Q: What does r²SCAN give for C1 Co6 Zr2 (Fm-3m)?
A: The Zr atomic magnetic moment μ(Zr) is -0.17 Bohr magnetons, the Co atomic magnetic moment μ(Co) is 0.50 Bohr magnetons and the C atomic magnetic moment μ(C) is -0.03 Bohr magnetons.

Q: What does r²SCAN give for Eu1 Ni2 Si2 (I4/mmm)?
A: The Fermi-level DOS projected onto Eu 5d orbitals (per eV per Eu atom) is 0.59, the Fermi-level DOS projected onto Eu 4f orbitals (per eV per Eu atom) is 1.29, the Fermi-level DOS projected onto Ni 3d orbitals (per eV per Ni atom) is 0.72 and the Fermi-level DOS projected onto Si 3p orbitals (per eV per Si atom) is 0.39.

Task: estimate the r2SCAN+rVV10 result for N1 Sb2 Sr4 (I4/mmm).
Answer: volume 31 Å³/atom

Task: estimate the r2SCAN+U result for Fe1 La1 Mg1 Ni1 O6 (Pc).
Answer: modulus of rigidity (G) 79.8 GPa, E-modulus 207 GPa, transverse contraction ratio 0.30, density 5.82 g/cc, K 170 GPa and universal anisotropy 0.03

Task: estimate the r²SCAN result for gold monoselenide (C2/c).
Answer: interband contribution to ε_2 at 0.5 eV 36, interband contribution to ε_2 at 0.75 eV 9.2, interband contribution to ε_2 at 1 eV 4.5, interband contribution to ε_2 at 1.25 eV 3.2, interband contribution to ε_2 at 1.5 eV 3.3 and interband contribution to ε_2 at 2 eV 8.0

Q: What does r²SCAN give for Ca2 Cu1 Ni3 Si4 (P-4m2) (remark: metallic, and in good metals electrons carry most of the heat)?
A: The Pugh's ratio B/G is 2.05, the longitudinal sound velocity v_L is 6.37 km s⁻¹, the shear wave velocity is 3.46 km s⁻¹, the average sound velocity is 3.86 km s⁻¹, the Debye temperature θ_D is 465 K and the minimum lattice contribution to the thermal conductivity is 1.2 W/(m K).

Q: What does r²SCAN give for Ca2 Cu3 Ga4 Ru1 (P-4m2)?
A: The bulk elastic modulus is 89 GPa.

Task: estimate the r²SCAN result for Fe3 Sc2 W1 (P63/mmc).
Answer: volume 15 Å³/atom

Q: What does r2SCAN+rVV10 give for Ag1 Se4 Sn2 (Fd-3m)?
A: The abs. cross section per particle volume (small sphere in water, 400–700 nm) is 6.1 μm²/μm³ and the abs. cross section per particle volume (small sphere in water, 700–1350 nm) is 3.1 μm²/μm³.

Q: What does r2SCAN+rVV10 give for Ba2 Pd1 S3 (Immm)?
A: The modulus of rigidity (G) is 29.0 GPa, the E-modulus is 74.2 GPa, the transverse contraction ratio is 0.28, the density is 4.93 g/cc, the K is 54.2 GPa and the universal anisotropy is 0.85.

Task: estimate the r2SCAN+rVV10 result for K5HCl4 (R-3m).
Answer: m*_DOS (electrons) 0.47 m₀, effective density of states in the conduction band at 300 K 8.1e+18 cm^-3, energy distance from the lowest conduction band to the next 0.45 eV, hole effective mass 6.4 m₀, density of states effective mass of holes 7.9 m₀ and effective density of states in the valence band at 300 K 5.5e+20 cm^-3

Q: What does HSE give for MgFeTiO4 (P41)?
A: The size of the largest magnetic moment inside any iron atomic sphere is 3.45 Bohr magnetons.

Task: estimate the r2SCAN+rVV10 result for Cs2 Mg1 Te4 Ti1 (Fddd).
Answer: ΔE_f -1.1 eV per atom

Q: What does r2SCAN+rVV10 give for Br4 Cs1 Sb1 (P21/c)?
A: The cesium 5p occupation number per atom is 6.0, the occupied Cs 5p band center relative to the valence band maximum is -7.20 eV, the antimony 5s occupation number per atom is 1.9, the occupied Sb 5s band center relative to the valence band maximum is -7.86 eV, the antimony 5p occupation number per atom is 2.2 and the bromine 4p occupation number per atom is 5.4.

Q: What does r²SCAN give for Al4 Ga1 W1 (P6322)?
A: The tungsten 5d occupation number per atom is 5.5, the E_F-referenced center of mass of the occupied W 5d partial DOS is -2.36 eV, the gallium 4s occupation number per atom is 1.0, the E_F-referenced center of mass of the occupied Ga 4s partial DOS is -6.98 eV, the gallium 4p occupation number per atom is 2.3 and the E_F-referenced center of mass of the occupied Ga 4p partial DOS is -4.35 eV.

Q: What does r²SCAN give for In4 Mg1 Rh5 (P4/mmm)?
A: The L* is 77, the a* (CIELAB colour) is 1, the CIELAB b* (+ yellow, − blue) is 4 and the chroma in the CIE L*a*b* colour space is 4.

Q: What does r2SCAN+U give for Ca2 Mo1 O6 U1 (R3)?
A: The uranium 6d occupation number per atom is 1.7, the occupied U 6d band center relative to the valence band maximum is -4.50 eV, the uranium 5f occupation number per atom is 2.6, the occupied U 5f band center relative to the valence band maximum is -1.89 eV, the molybdenum 4d occupation number per atom is 4.1 and the occupied Mo 4d band center relative to the valence band maximum is -2.76 eV.

Task: estimate the r²SCAN result for Fe1 Ni1 Te3 (P-6c2).
Answer: highest spin moment in any atom-centred sphere 2.93 Bohr magnetons and energy change from the most favourable altermagnetic order to the most favourable competing order -94 meV per magnetic atom

Task: estimate the r2SCAN+U result for libethenite-type cobalt hydroxyphosphate.
Answer: elastic constant C44 39.0 GPa, elastic constant C55 29.7 GPa and elastic constant C66 56.9 GPa

Q: What does r2SCAN+rVV10 shifted to the HSE06 gap give for Al1 H4 (P-31m)?
A: The lowest photon energy with direct absorption coefficient α_dir ≥ 1 μm⁻¹ is 5.50 eV, the calculated blueshift of the absorption onset from the bandgap is 0.31 eV, the lowest photon energy with direct absorption coefficient α_dir ≥ 10 μm⁻¹ is 6.17 eV, the absorption coefficient at 589 nm from direct transitions is 0.00 per μm and the ideal solar conversion efficiency of a 0.5 micron thick PV cell without phonon-assisted absorption is 0.0 %.

Task: estimate the HSE result for C13H10FNO4S (Pc).
Answer: calculated E_g (with SOC) 3.72 eV

Q: What does r²SCAN give for In1 La2 Zn2 (P4/mbm)?
A: The lanthanum 5d occupation number per atom is 2.5, the E_F-referenced center of mass of the occupied La 5d partial DOS is -1.49 eV, the lanthanum 4f occupation number per atom is 0.1, the E_F-referenced center of mass of the occupied La 4f partial DOS is -1.00 eV, the zinc 3d occupation number per atom is 9.9 and the E_F-referenced center of mass of the occupied Zn 3d partial DOS is -7.26 eV.

Task: estimate the r²SCAN result for Hf1 N2 Sc2 (R-3m).
Answer: average QTAIM atomic volume of Sc 15.7 Å3, average QTAIM atomic volume of Hf 11.2 Å3 and average QTAIM atomic volume of N 13.4 Å3

Q: What does r2SCAN+U+rVV10 give for Ni3 O14 P4 (P-1)?
A: The average QTAIM atomic volume of Ni is 8.9 Å3, the average QTAIM atomic volume of P is 2.8 Å3 and the average QTAIM atomic volume of O is 13.9 Å3.

Task: estimate the r²SCAN result for Sr2Cu4ZnGe3 (P-4m2).
Answer: resistivity × MFP, worst axis 20.1 ×10⁻¹⁶ Ω m²

Task: estimate the r2SCAN+rVV10 result for C14H12BrNO (P-1).
Answer: nitrogen 2p occupation number per atom 3.7, occupied N 2p band center relative to the valence band maximum -5.58 eV, bromine 4p occupation number per atom 5.0 and occupied Br 4p band center relative to the valence band maximum -3.07 eV

Task: estimate the r2SCAN+rVV10 result for IrS2 (P-1).
Answer: optical dielectric constant (real part, 633 nm) 19 and imaginary permittivity ε″ at 633 nm 12

Task: estimate the r²SCAN result for Fe4 Pt1 Rh5 (P4/mmm).
Answer: optical dielectric constant (real part, 633 nm) 1.4 and imaginary permittivity ε″ at 633 nm 28

Task: estimate the r²SCAN result for Ga11 Mg17 Pd1 (Cm).
Answer: average QTAIM atomic volume of Mg 8.1 Å3, average QTAIM atomic volume of Pd 40.8 Å3 and average QTAIM atomic volume of Ga 33.7 Å3

Q: What does r2SCAN+rVV10 give for C16H17NO (Pc)?
A: The ΔE_f is -0.1 eV per atom.

Task: estimate the r²SCAN result for Ta6RuRh (I4/mmm).
Answer: L* 81, a* (CIELAB colour) 1, CIELAB b* (+ yellow, − blue) 4 and chroma in the CIE L*a*b* colour space 4

Q: What does r²SCAN give for Cu1 Pd3 Zn1 (Cmcm)?
A: The unscreened Drude plasma energy is 5.39 eV, the minimum unscreened ħω_p over polarizations is 5.09 eV, the −ε′/ε″ (633 nm) is 0.46, the solar absorptance at zero transmittance is 35 %, the visible transmittance T_vis at a film thickness of 10 nm is 28 % and the energy width ΔE of the hyperbolic window is 0.00 eV.